Calculated properties

According to transition-state theory on r2SCAN+rVV10, the reaction Hf(NMe2)4 → C8H23HfN4* + H* (by C-H scission; Hf(NMe2)4 = tetrakis(dimethylamido)hafnium) at a full inhibitor layer of 3-hexyne (bound by hexyne → C6H9* + ½ H2; 3.2 per nm²) on bare Ru(0001) (1.57 nm² cell, gas at 10 Pa) (remark: not checked against measurements; a product has no bond to the surface, and might desorb; assumes that the H is carried off; with estimated vibrations) has a log10 of the net rate per site in s⁻¹ at 150 °C, for this reaction in the absence of competing ones of -17.4, a log10 of the net rate per site in s⁻¹ at 250 °C, for this reaction in the absence of competing ones of -15.4 and a log10 of the net rate per site in s⁻¹ at 350 °C, for this reaction in the absence of competing ones of -13.9.
According to transition-state theory on HSE06-D3(BJ)//r2SCAN+rVV10, the reaction O-H* + MoCl5 → O-MoCl4* + HCl at a full inhibitor layer of tris(dimethylamino)(methyl)silane (bound by SiMe(NMe2)3 + H* → SiC5H15N2* + C2H7N; 1.4 per nm²) on amorphous SiO2 surface bearing 4.1 OH groups per nm² (1.45 nm² cell, gas at 10 Pa) (remark: not checked against measurements; from a constrained structure, not a true saddle; its electronic state is in doubt; one patch of a glass that a learned potential made; the adsorbed precursor is ionized, so this holds only at about one per cell; the slab has a lower form; with estimated vibrations) has a log10 of the net rate per site in s⁻¹ at 250 °C, for this reaction in the absence of competing ones of 0.3, a log10 of the net rate per site in s⁻¹ at 400 °C, for this reaction in the absence of competing ones of 0.1 and a log10 of the net rate per site in s⁻¹ at 550 °C, for this reaction in the absence of competing ones of 0.0.
According to transition-state theory on ωB97M-V//r2SCAN+rVV10, the reaction GeCl4 → GeCl3* + Cl* on amorphous Al2O3 surface bearing 7.2 OH groups per nm² (1.11 nm² cell, gas at 10 Pa) (remark: r2SCAN+rVV10 missed its lab check on sticking probabilities; a lower path may exist; a product has no bond to the surface, and might desorb; includes a surface proton's move; one patch of a glass that a learned potential made; the product can fall back, so it assumes a further step that takes 1 s; the saddle may be that of another motion; the slab has a lower form; with estimated vibrations) has a log10 of the net rate per site in s⁻¹ at 150 °C, for this reaction in the absence of competing ones of -1.3, a log10 of the net rate per site in s⁻¹ at 250 °C, for this reaction in the absence of competing ones of -3.3, a log10 of the net rate per site in s⁻¹ at 350 °C, for this reaction in the absence of competing ones of -5.0 and a log10 of the net rate per site in s⁻¹ at 450 °C, for this reaction in the absence of competing ones of -6.2.
At the transition-state theory on rev-vdW-DF2//r2SCAN+rVV10 level, the reaction Mo(NtBu)2(NMe2)2 → Mo(NtBu)2(NMe2)* + NMe2* (Mo(NtBu)2(NMe2)2 = bis(tert-butylimido)bis(dimethylamido)molybdenum) on clean TiN (100) facet (1.78 nm² cell, gas at 10 Pa) (remark: this method missed its lab check on sticking probabilities; the product can fall back, so it assumes a further step that takes 1 s) shows a log10 of the net rate per site in s⁻¹ at 150 °C, for this reaction in the absence of competing ones of -1.8, a log10 of the net rate per site in s⁻¹ at 250 °C, for this reaction in the absence of competing ones of 0.3, a log10 of the net rate per site in s⁻¹ at 350 °C, for this reaction in the absence of competing ones of 0.6 and a log10 of the net rate per site in s⁻¹ at 450 °C, for this reaction in the absence of competing ones of 0.8.
According to transition-state theory on r2SCAN+rVV10, the reaction BuSH → SBu* + H* (by S-H scission, opening one of the surface's Si-N bonds; BuSH = butanethiol) on amorphous Si3N4 with 4.3 F and 4.3 NH per nm² (1.16 nm² cell, gas at 10 Pa) (remark: this method missed its lab check on sticking probabilities; its edge-sharing tetrahedra may be unusually reactive; one patch of a glass that a learned potential made; the product can fall back, so it assumes a further step that takes 1 s; the slab has a lower form) has a log10 of the net rate per site in s⁻¹ at 150 °C, for this reaction in the absence of competing ones of -7.5, a log10 of the net rate per site in s⁻¹ at 250 °C, for this reaction in the absence of competing ones of -8.6, a log10 of the net rate per site in s⁻¹ at 350 °C, for this reaction in the absence of competing ones of -9.4 and a log10 of the net rate per site in s⁻¹ at 450 °C, for this reaction in the absence of competing ones of -9.9.
According to transition-state theory on optB88-vdW//r2SCAN+rVV10, the reaction O-[C3H9Si]* + Ru(EtCp)2 → O-Ru(EtCp)* + [C3H9Si]EtCp (Ru(EtCp)2 = bis(ethylcyclopentadienyl)ruthenium) at a full inhibitor layer of (dimethylamino)trimethylsilane (bound by SiMe3(NMe2) + H* → SiC3H9* + C2H7N; 3.4 per nm²), less one molecule per cell, on amorphous TiO2 with 4.1 OH per nm² (1.46 nm² cell, gas at 10 Pa) (remark: not checked against measurements; one patch of a glass that a learned potential made; with estimated vibrations) has a log10 of the net rate per site in s⁻¹ at 150 °C, for this reaction in the absence of competing ones of -37.5, a log10 of the net rate per site in s⁻¹ at 250 °C, for this reaction in the absence of competing ones of -30.6 and a log10 of the net rate per site in s⁻¹ at 350 °C, for this reaction in the absence of competing ones of -25.9.
According to transition-state theory on optB88-vdW//r2SCAN+rVV10, the reaction ZrCp(NMe2)3 → C11H22N3Zr* + H* (by C-H scission; ZrCp(NMe2)3 = (cyclopentadienyl)tris(dimethylamido)zirconium) on bare tungsten(110) (1.13 nm² cell, gas at 10 Pa) (remark: r2SCAN+rVV10 missed its lab check on sticking probabilities; assumes that the H is carried off; crowded by its periodic images; the adsorbed molecule has a nearly broken bond) has a log10 of the net rate per site in s⁻¹ at 150 °C, for this reaction in the absence of competing ones of 3.9, a log10 of the net rate per site in s⁻¹ at 250 °C, for this reaction in the absence of competing ones of 4.1, a log10 of the net rate per site in s⁻¹ at 350 °C, for this reaction in the absence of competing ones of 4.1 and a log10 of the net rate per site in s⁻¹ at 450 °C, for this reaction in the absence of competing ones of 4.1.
According to transition-state theory on rev-vdW-DF2//r2SCAN+rVV10, the reaction MoCl5 → MoCl4* + Cl* at a full inhibitor layer of aniline (bound by aniline → C6H6N* + H*; 4.5 per nm²) on bare C54-phase TiSi2(001) (1.57 nm² cell, gas at 10 Pa) (remark: not checked against measurements; from a constrained structure, not a true saddle; its electronic state is in doubt; other bonds change too; the adsorbed precursor is ionized, so this holds only at about one per cell; the inhibitors move aside, over an unknown barrier; the product can fall back, so it assumes a further step that takes 1 s; the slab has a lower form; the top may be a constrained point on the way into the layer; with estimated vibrations) has a log10 of the net rate per site in s⁻¹ at 250 °C, for this reaction in the absence of competing ones of -18.4, a log10 of the net rate per site in s⁻¹ at 400 °C, for this reaction in the absence of competing ones of -14.4 and a log10 of the net rate per site in s⁻¹ at 550 °C, for this reaction in the absence of competing ones of -13.0.